Computed values

gas-phase dissociation ZrCl2(NMe2)2⁺ → ZrCl(NMe2)2 + Cl⁺
functional: ωB97M-V//ωB97X-D3(BJ)
remark: not checked against measurements
dissociation energy at 0 K: 10.37 eV

gas-phase reaction HfO(OH)⁻ → HfO⁻ + OH
functional: ωB97M-V//ωB97X-D3(BJ)
remark: not checked against measurements
dissociation energy at 0 K: 5.68 eV

the gas-phase dissociation VO(OH)2⁺ → VO(OH) + OH⁺
functional: ωB97M-V//ωB97X-D3(BJ)
remark: not checked against measurements; unsure, as CCSD(T) disagrees
dissociation energy at 0 K: 8.56 eV

loss of a neutral S atom from gaseous PbS⁻ to give Pb⁻
functional: ωB97M-V//ωB97X-D3(BJ)
remark: not checked against measurements
dissociation energy at 0 K: 4.44 eV

gas-phase dissociation SiMeCl⁺ → SiMe⁺ + Cl
functional: ωB97M-V//ωB97X-D3(BJ)
remark: not checked against measurements
dissociation energy at 0 K: 2.86 eV

gas-phase dissociation FeMe⁺ → Fe⁺ + CH3
functional: ωB97M-V//ωB97X-D3(BJ)
remark: not checked against measurements; unsure, as CCSD(T) disagrees; a ground state's spin is unsure
dissociation energy at 0 K: 2.76 eV

loss of a neutral Cl atom from gaseous BiCl⁻ to give Bi⁻
functional: ωB97M-V//ωB97X-D3(BJ)
remark: not checked against measurements
dissociation energy at 0 K: 3.71 eV

gas-phase dissociation SnCl3(OAc)⁺ (rearranged) → SnCl3 + OAc⁺ (rearranged)
functional: ωB97M-V//ωB97X-D3(BJ)
remark: not checked against measurements
dissociation energy at 0 K: 1.03 eV

loss of F⁺ from gas-phase OsOF⁺ leaving neutral OsO
functional: ωB97M-V//ωB97X-D3(BJ)
remark: not checked against measurements; a ground state's spin is unsure; spin-contaminated; lacks the spin-orbit correction
dissociation energy at 0 K: 13.43 eV

the gas-phase dissociation POBr2⁻ → PBr2 + O⁻
functional: ωB97M-V//ωB97X-D3(BJ)
remark: not checked against measurements
dissociation energy at 0 K: 7.17 eV

gas-phase dissociation TaCl3(NMe2)⁺ → TaCl3⁺ + NMe2
functional: ωB97M-V//ωB97X-D3(BJ)
remark: not checked against measurements
dissociation energy at 0 K: 4.89 eV

the gas-phase dissociation SnEt3Cl⁻ → SnEt3⁻ + Cl
functional: ωB97M-V//ωB97X-D3(BJ)
remark: not checked against measurements
dissociation energy at 0 K: 2.88 eV